First-principles data

MgAl2O4 spinel (Fd-3m), Mn on Mg's site
functional: r2SCAN meta-GGA
local moment on the Mn atom (charge +1, in its PAW sphere): 3.64 μB
local moment on the Mn atom (charge 0, in its PAW sphere): 4.45 μB

hexagonal N1 Ta1 (P-6m2, hexagonal), Fe solute, chemical potentials bounded by the elemental phases or spontaneous vacancy formation, competing compounds not considered
functional: optB86b-vdW on r²SCAN geometries
remark: the same calculation in r2SCAN missed its lab check
equilibrium activation energy of diffusion by Ta vacancies, from its most stable site (Ta-rich): 6.44 eV
equilibrium activation energy of diffusion by Ta vacancies, from its most stable site (N-rich): 3.77 eV

low-cristobalite SiO2(101) covered with OCH3 at an areal density of 4.9 nm⁻², Si atom (in Cl3Si; bonded to 3 Cl, and to O of the surface) of reacted SiCl4 (split into Cl3Si (on O) and CH3Cl (with CH3 from the slab, with no bond to the surface)), at a coverage of 0.61/nm²
functional: r²SCAN+rVV10
remark: other products may be lower
shortest bond length Si-Cl: 2.02 Å
longest bond length Si-Cl: 2.04 Å
bond length Si-O (to the surface): 1.59 Å
height above the adsorbate-free surface's top heavy atom: 0.7 Å

bare non-crystalline InGaZnO4, recoil ejection of Zn from the surface, PKA: Zn with 3 Zn–O bonds to the surface, depth from topmost atom: 1.55 Å, direction: outward normal, cell: 1.16 nm², temperature: 0 K
functional: RPBE on r²SCAN geometries
remark: not checked against measurements; a learned potential made the glass
frozen-atom removal energy (to take neutral Zn far away with every atom frozen): 5.42 eV

F on O's site in amorphous In-Ga oxide (In:Ga = 1:1), at an O site originally bonded to Ga at 1.88 Å, Ga at 1.90 Å, In at 2.18 Å
functional: DD-PBE0
remark: a learned potential made the glass; not checked against measurements; one site in one model; one of its charges may have a lower form; a lower form exists; may include the glass's own relaxation; it settled at another place or with other bonds
transition level below conduction band (+1/-1): -0.58 eV

first-order saddle point on the gas-phase protolysis pathway from MoCl4 + CH3SH to Mo(CH3S)Cl3 + HCl, triplet pathway
functional: ωB97X-D3(BJ)
H-Cl distance (forming bond): 1.51 Å
H-Cl Mayer bond order (forming bond): 0.51

ligand redistribution WOF4(g) + In(CH3)3(g) → WO(CH3)F3(g) + In(CH3)2F(g)
functional: r²SCAN-D4//ωB97X-D3(BJ)
remark: not checked against measurements
transition-state enthalpy at 298 K (relative to the separated reactants, singlet path, step 2 of 2): 10.1 kJ/mol

O vacancy with added NH near the interface of amorphous SiO2 on amorphous InGaZnO4, 6.4 Å deep in a-InGaZnO4, measured from interface 1
functional: HSE06 hybrid DFT
remark: one site in one model; a nearby site is lower; a lower state of another sort isn't counted; a lower structure may be missing; the passivant doesn't stay bonded at the defect; includes a wider rearrangement of the stack; an unsure charge correction; not checked against measurements
binding energy (positive if bound) relative to a free NH radical (Fermi level at the VBM of amorphous InGaZnO4): 9.51 eV
binding energy (positive if bound) relative to a free NH radical (Fermi level at mid-gap of amorphous InGaZnO4): 4.26 eV

the gas-phase oxidative addition Ru(cod)(CO)2 + H2O → RuH(cod)(OH)(CO)2, cod: 1,5-cyclooctadiene
functional: ωB97M-V//ωB97X-D3(BJ)
remark: this method missed its lab check on activation energies
activation enthalpy at 298 K (from separated reactants, singlet path): 69.9 kJ/mol

formation of Al(CH3)2* and H* from AlH(CH3)2* on the Al/Sc-terminated Al3Sc(111) slab with Br preadsorbed at an areal density of 8.6 nm⁻², in-plane cell area 1.16 nm²
functional: optB88-vdW//rev-vdW-DF2
remark: the same calculation in rev-vdW-DF2 missed its lab check on clean surfaces' barriers; the saddle has no imaginary mode on a rigid slab; any barrier to entering the layer is left out
energy of the transition state relative to the gas-phase reactant: -0.88 eV

Gd,F-codoped polar orthorhombic HfO2 (Pca2₁) with Gd on 6.25% of cation sites and F on 3.12% of anion sites, all stresses relaxed to zero, one SQS model Hf30Gd2O62F2, homogeneous (not domain-wall) switching with polar and spacer layers swapped
functional: HSE06 on r²SCAN+rVV10 geometries
remark: not checked against measurements; may be too low, as this method's own top may lie elsewhere; another path to the same state is lower
switching barrier: 52.9 meV per formula unit

hydroxylated wurtzite ZnO(0001), with 5.6 bridging OH per nm², surface O atom (bonded to H and Zn, and to In of the adsorbate; donating an H bond to O; 0.5 Å above the adsorbate-free surface's top heavy atom) beside the adsorbed product of the step O-H* + InEt3 → O-InEt2* + C2H6, coverage 0.92 per nm²
functional: r²SCAN on r²SCAN+rVV10 geometries
remark: the slab has an unscreened polarization field; the product may have lower forms
Bader charge of O (ground state): -1.34 e
Bader charge of O (with the core hole, counting its charge): -0.86 e